Simulation summary

Crystal; Symmetry; System; Functional; Remark; Result
SiH₃SiH₂ adsorbed on a silicon-terminated TaSi₂(101̄2) slab precovered with 7.9 bromine atoms per nm²; -; A = 1.53 nm²; r2SCAN+rVV10//rev-vdW-DF2; "the same calculation in rev-vdW-DF2 missed its lab check on clean surfaces; the surface itself rearranges; an adsorbed state may be short-lived; the layer has a lower arrangement that the search missed; may include a further rebuilding of the surface"; formation energy (against SiH4(g) and H2(g)) 0.66 eV
atomic H coadsorbed with Cp on Mo(321) (Cp preadsorbed at 2.4 per nm²); -; A = 1.67 nm²; RPBE//rev-vdW-DF2; "the same calculation in rev-vdW-DF2 missed its lab check on clean surfaces; the layer has a lower arrangement that the search missed; the clean surface's cell may differ in width"; change in adsorption energy from the clean surface (positive if weaker) 0.15 eV
gas-phase ligand transfer Zr(N(CH₃)₂)4 + SiH₂Cl₂ -> Zr(N(CH₃)₂)3Cl + SiH₂ClN(CH₃)₂; -; -; PBE0-D3(BJ)//ωB97X-D3(BJ); not checked against measurements; transition-state enthalpy at 298 K (relative to the separated reactants, singlet path, step 2 of 2) -42.8 kJ/mol
HfZrO4; Pc; N on O's site next to Ti on Hf's site, polar orthorhombic phase, Hf and Zr in alternate (001) planes, charge +1, on the O site with 2 Hf at 2.04 to 2.14 Å and 1 Zr at 2.17 Å; r²SCAN; such values missed their lab check, which had only other elements; "initial-state Zr 3d binding-energy shift from the perfect crystal (one atom 2.8 Å from the defect's centre) 0.12 eV; initial-state Hf 4f binding-energy shift from the perfect crystal (one atom 3.0 Å from the defect's centre) 0.03 eV; initial-state Zr 3d binding-energy shift from the perfect crystal (one atom 3.4 Å from the defect's centre) 0.11 eV"